## Al1 Ga2 In1 Li4 O8 [C2]
AM05 results
remark: doubtful: it includes the strain energy of another functional's geometry
energy of mixing from Li2GaAlO4 and Li2GaInO4 in the C2221 structure: 7.961 meV/atom